DFT results

| formula | space group | case | functional | result | measured |
|---|---|---|---|---|---|
| ZnIn2SnP4 | I-4 | - | HSE06 | calculated least direct gap 1.46 eV; calculated band gap with spin-orbit coupling 1.42 eV | - |
| SrY2Rh9 | R-3m | - | r2SCAN | volume 17.4 Å³ per atom | - |
| K2NiH5 | P4/mmm | (111) slab | r2SCAN | ionization potential 2.80 eV | - |
| rosiaite-type strontium metaantimonate | - | - | the RPA on formation and cohesion (on r2SCAN's orbitals) | cohesive energy by the RPA 4.51 eV per atom; formation energy by the RPA -2.10 eV per atom | - |
| Ca3AlSb3 | Pnma | - | HSE06 | calculated least direct gap 0.81 eV; calculated band gap with spin-orbit coupling 0.60 eV | band gap = 0.65 eV |
| NaLi2Cu(CO3)(PO4) | P21/m | - | r2SCAN+U | net magnetic moment 0.00 μB per atom | - |
| Ba2Cu6P5 | I4/mmm | - | r2SCAN | net magnetic moment 0.00 μB per atom | - |
| La2O | R-3m | - | r2SCAN | density 6.21 g/cm³; energy above competing phases 149 meV/atom; cohesive energy 5.46 eV/atom; states at Fermi level 0.39 per eV per atom | - |
| LiSiB | P63mc | - | r2SCAN | shear modulus 132 GPa; Young's modulus 290 GPa | - |
| ScAsTe | Pnma | - | HSE06, with r2SCAN's spin-orbit correction | calculated band gap in the cell 0.48 eV | - |
| Mg2MnF6 | P42/mnm | - | r2SCAN+U | volume 11.6 Å³ per atom | - |
| FeCoGa | P-3m1 | - | r2SCAN | bulk modulus 156 GPa | - |
| Ti5As3 | P63/mcm | double counting: fixed, bands: r2scan, kelvin: 600 | r2SCAN+DMFT at 600 K with a fixed double counting, paramagnetic | paramagnet's gap by DMFT 0.0 eV; mass enhancement by DMFT 1.30; electronic heat capacity coefficient γ by DMFT, per formula unit 31.5 mJ/(mol K²); paramagnet's largest lasting local moment along one axis by DMFT 0.27 μB; largest instantaneous local moment along one axis by DMFT 1.62 μB | - |
| Gd2IrHg | P4/mmm | (212) slab | r2SCAN+rVV10 | surface energy 1.19 J/m² | - |
| Ba2InGaO5 | Imma | - | the RPA on formation and cohesion (on r2SCAN's orbitals) | cohesive energy by the RPA 4.86 eV per atom | - |
| Sc5GeS5 | C2/m | - | the RPA on the bulk modulus (on r2SCAN's orbitals) | bulk modulus by the RPA 85.7 GPa | - |